formula, symmetry, case, functional, atomic volume [Å^3/atom]
Ir₂NbTa, P4/mmm, +1.6% biaxial strain in the (001) plane, MACE-MPA-0 (machine-learned potential), 16.5